crystal & space group & case & functional & theoretical bandgap energy [eV] \\
\hline
C$_4$H$_4$TlI$_3$N$_2$ & #2 & - & r2SCAN+rVV10 & 2.11 \\
lithium thallium titanium fluoride LiTlTiF6 & P312 & +3% biaxial strain in (0001), no Poisson relaxation & hybrid DFT (HSE06) & 5.35 \\
CrIn & #227 & - & hybrid DFT (HSE06) & 0.00 \\
NbCoSi & #216 & same cell size and shape as MoCoSi & HSEsol & 1.54 \\
PdPt2SbTe & P21/m & - & DFT (LDA) & 0.00 \\
Pb$_2$SeBr$_2$ & #166 & -1.2% uniaxial strain parallel to [1$\bar{1}$00] & DFT (LDA) & 1.38 \\
Pb6CdS7 & I4/mmm & +1% biaxial strain in the (001) plane & hybrid DFT (HSE06) & 1.28 \\
PbSrCrSnO6 & F-43m & - & HSEsol & 0.00 \\
Cu2MnSiSSe3 & Cm & - & hybrid DFT (HSE06) & 2.03 \\
La4PtO8 & Cmmm & at 6 GPa & DFT-PBEsol & 1.59 \\
AgScSeS & #160 & same cell size and shape as AgInSeS & hybrid DFT (HSE06) & 2.17 \\
BaSrCaFeSe$_6$ & #131 & - & hybrid DFT (HSE06) & 0.00 \\
silicon(IV) sulfide (SiS$_2$) & #182 & - & DFT (LDA) & 1.39 \\
MnCuNi$_2$Al$_4$ & #123 & - & HISS & 0.00 \\
Ti2SnSe6 & C2/m & - & hybrid DFT (HSE06) & 0.53 \\
BiMn2F9 & P-3m1 & - & optB88-vdW & 0.00 \\